First-principles data

We ran G0W0@ωB97X-D3(BJ)//ωB97X-D3(BJ) on gaseous YCl2(NHtBu) (name: (tert-butylamido)dichloroyttrium) (remark: not checked against measurements) and found that its negative of the energy of occupied level 19 relative to vacuum, counted from the highest, degenerate levels grouped is 27.2 eV and its negative of the energy of occupied level 20 relative to vacuum, counted from the highest, degenerate levels grouped is 33.1 eV.
When gaseous Rh(hfac)(cod) (name: (1,5-cyclooctadiene)(hexafluoroacetylacetonato)rhodium) is calculated with G0W0@ωB97X-D3(BJ)//ωB97X-D3(BJ) (remark: not checked against measurements), the negative of the energy of occupied level 19 relative to vacuum, counted from the highest, degenerate levels grouped is 14.9 eV, the negative of the energy of occupied level 20 relative to vacuum, counted from the highest, degenerate levels grouped is 15.1 eV, the negative of the energy of occupied level 21 relative to vacuum, counted from the highest, degenerate levels grouped is 15.3 eV, the negative of the energy of occupied level 22 relative to vacuum, counted from the highest, degenerate levels grouped is 15.7 eV, the negative of the energy of occupied level 23 relative to vacuum, counted from the highest, degenerate levels grouped is 15.7 eV and the negative of the energy of occupied level 24 relative to vacuum, counted from the highest, degenerate levels grouped is 15.8 eV.
When gaseous Y(OH)(OiPr)2 (name: hydroxodiisopropoxoyttrium) is calculated with G0W0@ωB97X-D3(BJ)//ωB97X-D3(BJ) (remark: not checked against measurements), the negative of the energy of occupied level 19 relative to vacuum, counted from the highest, degenerate levels grouped is 32.5 eV.
When gaseous MoCpCl(CO)2 (name: dicarbonylchloro(cyclopentadienyl)molybdenum) is calculated with G0W0@ωB97X-D3(BJ)//ωB97X-D3(BJ) (remark: not checked against measurements; a ground state's spin is unsure), the negative of the energy of occupied level 19 relative to vacuum, counted from the highest, degenerate levels grouped is 23.5 eV, the negative of the energy of occupied level 20 relative to vacuum, counted from the highest, degenerate levels grouped is 23.5 eV, the negative of the energy of occupied level 21 relative to vacuum, counted from the highest, degenerate levels grouped is 27.9 eV and the negative of the energy of occupied level 22 relative to vacuum, counted from the highest, degenerate levels grouped is 34.1 eV.
When gaseous W(O)Et4 (name: tetraethyloxotungsten) is calculated with G0W0@ωB97X-D3(BJ)//ωB97X-D3(BJ) (remark: not checked against measurements), the negative of the energy of occupied level 19 relative to vacuum, counted from the highest, degenerate levels grouped is 19.4 eV, the negative of the energy of occupied level 20 relative to vacuum, counted from the highest, degenerate levels grouped is 20.1 eV, the negative of the energy of occupied level 21 relative to vacuum, counted from the highest, degenerate levels grouped is 23.7 eV, the negative of the energy of occupied level 22 relative to vacuum, counted from the highest, degenerate levels grouped is 24.1 eV and the negative of the energy of occupied level 23 relative to vacuum, counted from the highest, degenerate levels grouped is 27.3 eV.
We ran G0W0@ωB97X-D3(BJ)//ωB97X-D3(BJ) on gaseous Mn(allyl) (name: (allyl)manganese) (remark: not checked against measurements) and found that its negative of the energy of occupied level 19 relative to vacuum, counted from the highest, degenerate levels grouped is 21.6 eV and its negative of the energy of occupied level 20 relative to vacuum, counted from the highest, degenerate levels grouped is 25.2 eV.
We ran G0W0@ωB97X-D3(BJ)//ωB97X-D3(BJ) on gaseous InMe(nBu) (name: butyl(methyl)indium) (remark: not checked against measurements) and found that its negative of the energy of occupied level 19 relative to vacuum, counted from the highest, degenerate levels grouped is 23.8 eV and its negative of the energy of occupied level 20 relative to vacuum, counted from the highest, degenerate levels grouped is 25.2 eV.
When gaseous Mo(C2H4)(CO)3 (name: tricarbonyl(ethylene)molybdenum) is calculated with G0W0@ωB97X-D3(BJ)//ωB97X-D3(BJ) (remark: not checked against measurements), the negative of the energy of occupied level 19 relative to vacuum, counted from the highest, degenerate levels grouped is 34.1 eV.
When gaseous MoCl4(NH2) (name: amidotetrachloromolybdenum) is calculated with G0W0@ωB97X-D3(BJ)//ωB97X-D3(BJ) (remark: not checked against measurements), the negative of the energy of occupied level 19 relative to vacuum, counted from the highest, degenerate levels grouped is 24.5 eV, the negative of the energy of occupied level 20 relative to vacuum, counted from the highest, degenerate levels grouped is 25.2 eV and the negative of the energy of occupied level 21 relative to vacuum, counted from the highest, degenerate levels grouped is 27.6 eV.
When gaseous Rh(MeCp)(CO)2 (name: dicarbonyl(methylcyclopentadienyl)rhodium) is calculated with G0W0@ωB97X-D3(BJ)//ωB97X-D3(BJ) (remark: not checked against measurements), the negative of the energy of occupied level 19 relative to vacuum, counted from the highest, degenerate levels grouped is 18.7 eV, the negative of the energy of occupied level 20 relative to vacuum, counted from the highest, degenerate levels grouped is 21.7 eV, the negative of the energy of occupied level 21 relative to vacuum, counted from the highest, degenerate levels grouped is 22.9 eV, the negative of the energy of occupied level 22 relative to vacuum, counted from the highest, degenerate levels grouped is 24.2 eV, the negative of the energy of occupied level 23 relative to vacuum, counted from the highest, degenerate levels grouped is 27.3 eV and the negative of the energy of occupied level 24 relative to vacuum, counted from the highest, degenerate levels grouped is 34.3 eV.
We ran G0W0@ωB97X-D3(BJ)//ωB97X-D3(BJ) on gaseous Co(OAc)3 (name: tris(acetato)cobalt) (remark: not checked against measurements) and found that its negative of the energy of occupied level 19 relative to vacuum, counted from the highest, degenerate levels grouped is 30.3 eV and its negative of the energy of occupied level 20 relative to vacuum, counted from the highest, degenerate levels grouped is 33.6 eV.
We ran G0W0@ωB97X-D3(BJ)//ωB97X-D3(BJ) on gaseous CrOCl4 (name: tetrachlorooxochromium) (remark: not checked against measurements; spin-contaminated) and found that its negative of the energy of occupied level 19 relative to vacuum, counted from the highest, degenerate levels grouped is 15.6 eV, its negative of the energy of occupied level 20 relative to vacuum, counted from the highest, degenerate levels grouped is 15.6 eV, its negative of the energy of occupied level 21 relative to vacuum, counted from the highest, degenerate levels grouped is 15.9 eV, its negative of the energy of occupied level 22 relative to vacuum, counted from the highest, degenerate levels grouped is 15.9 eV, its negative of the energy of occupied level 23 relative to vacuum, counted from the highest, degenerate levels grouped is 24.7 eV and its negative of the energy of occupied level 24 relative to vacuum, counted from the highest, degenerate levels grouped is 25.0 eV.
When gaseous Ru(acac)2(CO)2 (name: bis(acetylacetonato)dicarbonylruthenium) is calculated with G0W0@ωB97X-D3(BJ)//ωB97X-D3(BJ) (remark: not checked against measurements), the negative of the energy of occupied level 19 relative to vacuum, counted from the highest, degenerate levels grouped is 15.0 eV, the negative of the energy of occupied level 20 relative to vacuum, counted from the highest, degenerate levels grouped is 15.1 eV, the negative of the energy of occupied level 21 relative to vacuum, counted from the highest, degenerate levels grouped is 15.4 eV, the negative of the energy of occupied level 22 relative to vacuum, counted from the highest, degenerate levels grouped is 15.6 eV, the negative of the energy of occupied level 23 relative to vacuum, counted from the highest, degenerate levels grouped is 15.7 eV and the negative of the energy of occupied level 24 relative to vacuum, counted from the highest, degenerate levels grouped is 16.0 eV.
We ran G0W0@ωB97X-D3(BJ)//ωB97X-D3(BJ) on gaseous Mo(NtBu)2(NH2)2 (name: diamidobis(tert-butylimido)molybdenum) (remark: not checked against measurements) and found that its negative of the energy of occupied level 19 relative to vacuum, counted from the highest, degenerate levels grouped is 22.2 eV, its negative of the energy of occupied level 20 relative to vacuum, counted from the highest, degenerate levels grouped is 22.6 eV, its negative of the energy of occupied level 21 relative to vacuum, counted from the highest, degenerate levels grouped is 25.3 eV and its negative of the energy of occupied level 22 relative to vacuum, counted from the highest, degenerate levels grouped is 26.4 eV.
When gaseous CoCl2(OH) (name: dichloro(hydroxo)cobalt) is calculated with G0W0@ωB97X-D3(BJ)//ωB97X-D3(BJ) (remark: not checked against measurements), the negative of the energy of occupied level 19 relative to vacuum, counted from the highest, degenerate levels grouped is 16.8 eV, the negative of the energy of occupied level 20 relative to vacuum, counted from the highest, degenerate levels grouped is 17.6 eV, the negative of the energy of occupied level 21 relative to vacuum, counted from the highest, degenerate levels grouped is 18.5 eV, the negative of the energy of occupied level 22 relative to vacuum, counted from the highest, degenerate levels grouped is 25.0 eV, the negative of the energy of occupied level 23 relative to vacuum, counted from the highest, degenerate levels grouped is 25.4 eV and the negative of the energy of occupied level 24 relative to vacuum, counted from the highest, degenerate levels grouped is 30.8 eV.
We ran G0W0@ωB97X-D3(BJ)//ωB97X-D3(BJ) on gaseous HfF(NMe2)2 (name: bis(dimethylamido)fluorohafnium) (remark: not checked against measurements) and found that its negative of the energy of occupied level 19 relative to vacuum, counted from the highest, degenerate levels grouped is 27.2 eV, its negative of the energy of occupied level 20 relative to vacuum, counted from the highest, degenerate levels grouped is 34.1 eV and its negative of the energy of occupied level 21 relative to vacuum, counted from the highest, degenerate levels grouped is 39.2 eV.
When gaseous Ir(Me-amd)(C2H4) (name: (N,N'-dimethylacetamidinato)(ethylene)iridium) is calculated with G0W0@ωB97X-D3(BJ)//ωB97X-D3(BJ) (remark: not checked against measurements), the negative of the energy of occupied level 19 relative to vacuum, counted from the highest, degenerate levels grouped is 18.7 eV, the negative of the energy of occupied level 20 relative to vacuum, counted from the highest, degenerate levels grouped is 21.3 eV, the negative of the energy of occupied level 21 relative to vacuum, counted from the highest, degenerate levels grouped is 23.3 eV, the negative of the energy of occupied level 22 relative to vacuum, counted from the highest, degenerate levels grouped is 24.0 eV, the negative of the energy of occupied level 23 relative to vacuum, counted from the highest, degenerate levels grouped is 26.7 eV and the negative of the energy of occupied level 24 relative to vacuum, counted from the highest, degenerate levels grouped is 29.4 eV.
When gaseous Rh(MeCp) (name: (methylcyclopentadienyl)rhodium) is calculated with G0W0@ωB97X-D3(BJ)//ωB97X-D3(BJ) (remark: not checked against measurements), the negative of the energy of occupied level 19 relative to vacuum, counted from the highest, degenerate levels grouped is 17.7 eV, the negative of the energy of occupied level 20 relative to vacuum, counted from the highest, degenerate levels grouped is 21.1 eV, the negative of the energy of occupied level 21 relative to vacuum, counted from the highest, degenerate levels grouped is 22.1 eV, the negative of the energy of occupied level 22 relative to vacuum, counted from the highest, degenerate levels grouped is 23.6 eV and the negative of the energy of occupied level 23 relative to vacuum, counted from the highest, degenerate levels grouped is 26.5 eV.
We ran G0W0@ωB97X-D3(BJ)//ωB97X-D3(BJ) on gaseous Mo(PhEt)(CO) (name: carbonyl(ethylbenzene)molybdenum) (remark: not checked against measurements) and found that its negative of the energy of occupied level 19 relative to vacuum, counted from the highest, degenerate levels grouped is 19.0 eV, its negative of the energy of occupied level 20 relative to vacuum, counted from the highest, degenerate levels grouped is 19.7 eV, its negative of the energy of occupied level 21 relative to vacuum, counted from the highest, degenerate levels grouped is 20.6 eV, its negative of the energy of occupied level 22 relative to vacuum, counted from the highest, degenerate levels grouped is 23.3 eV, its negative of the energy of occupied level 23 relative to vacuum, counted from the highest, degenerate levels grouped is 24.7 eV and its negative of the energy of occupied level 24 relative to vacuum, counted from the highest, degenerate levels grouped is 26.4 eV.
When gaseous IrCp(CO)(NCMe) (name: (acetonitrile)(carbonyl)(cyclopentadienyl)iridium) is calculated with G0W0@ωB97X-D3(BJ)//ωB97X-D3(BJ) (remark: not checked against measurements), the negative of the energy of occupied level 19 relative to vacuum, counted from the highest, degenerate levels grouped is 18.5 eV, the negative of the energy of occupied level 20 relative to vacuum, counted from the highest, degenerate levels grouped is 18.5 eV, the negative of the energy of occupied level 21 relative to vacuum, counted from the highest, degenerate levels grouped is 23.1 eV, the negative of the energy of occupied level 22 relative to vacuum, counted from the highest, degenerate levels grouped is 23.9 eV, the negative of the energy of occupied level 23 relative to vacuum, counted from the highest, degenerate levels grouped is 27.5 eV and the negative of the energy of occupied level 24 relative to vacuum, counted from the highest, degenerate levels grouped is 27.8 eV.
When gaseous Rh(Me-amd)(CO)2 (name: dicarbonyl(N,N'-dimethylacetamidinato)rhodium) is calculated with G0W0@ωB97X-D3(BJ)//ωB97X-D3(BJ) (remark: not checked against measurements), the negative of the energy of occupied level 19 relative to vacuum, counted from the highest, degenerate levels grouped is 17.5 eV, the negative of the energy of occupied level 20 relative to vacuum, counted from the highest, degenerate levels grouped is 18.8 eV, the negative of the energy of occupied level 21 relative to vacuum, counted from the highest, degenerate levels grouped is 21.3 eV, the negative of the energy of occupied level 22 relative to vacuum, counted from the highest, degenerate levels grouped is 23.1 eV, the negative of the energy of occupied level 23 relative to vacuum, counted from the highest, degenerate levels grouped is 23.9 eV and the negative of the energy of occupied level 24 relative to vacuum, counted from the highest, degenerate levels grouped is 26.6 eV.
When gaseous SnCl(NMe2)2 (name: chlorobis(dimethylamido)tin) is calculated with G0W0@ωB97X-D3(BJ)//ωB97X-D3(BJ) (remark: not checked against measurements), the negative of the energy of occupied level 19 relative to vacuum, counted from the highest, degenerate levels grouped is 17.0 eV, the negative of the energy of occupied level 20 relative to vacuum, counted from the highest, degenerate levels grouped is 20.1 eV, the negative of the energy of occupied level 21 relative to vacuum, counted from the highest, degenerate levels grouped is 20.4 eV, the negative of the energy of occupied level 22 relative to vacuum, counted from the highest, degenerate levels grouped is 22.9 eV, the negative of the energy of occupied level 23 relative to vacuum, counted from the highest, degenerate levels grouped is 23.9 eV and the negative of the energy of occupied level 24 relative to vacuum, counted from the highest, degenerate levels grouped is 27.4 eV.
We ran G0W0@ωB97X-D3(BJ)//ωB97X-D3(BJ) on gaseous NiMe2(tmeda) (name: dimethyl(tetramethylethylenediamine)nickel) (remark: not checked against measurements) and found that its negative of the energy of occupied level 19 relative to vacuum, counted from the highest, degenerate levels grouped is 16.1 eV, its negative of the energy of occupied level 20 relative to vacuum, counted from the highest, degenerate levels grouped is 16.6 eV, its negative of the energy of occupied level 21 relative to vacuum, counted from the highest, degenerate levels grouped is 17.3 eV, its negative of the energy of occupied level 22 relative to vacuum, counted from the highest, degenerate levels grouped is 19.6 eV, its negative of the energy of occupied level 23 relative to vacuum, counted from the highest, degenerate levels grouped is 19.6 eV and its negative of the energy of occupied level 24 relative to vacuum, counted from the highest, degenerate levels grouped is 20.2 eV.
When gaseous WCl5(OMe2) (name: pentachloro(dimethyl ether)tungsten) is calculated with G0W0@ωB97X-D3(BJ)//ωB97X-D3(BJ) (remark: not checked against measurements), the negative of the energy of occupied level 19 relative to vacuum, counted from the highest, degenerate levels grouped is 17.8 eV, the negative of the energy of occupied level 20 relative to vacuum, counted from the highest, degenerate levels grouped is 18.2 eV, the negative of the energy of occupied level 21 relative to vacuum, counted from the highest, degenerate levels grouped is 22.8 eV, the negative of the energy of occupied level 22 relative to vacuum, counted from the highest, degenerate levels grouped is 24.4 eV, the negative of the energy of occupied level 23 relative to vacuum, counted from the highest, degenerate levels grouped is 24.6 eV and the negative of the energy of occupied level 24 relative to vacuum, counted from the highest, degenerate levels grouped is 24.8 eV.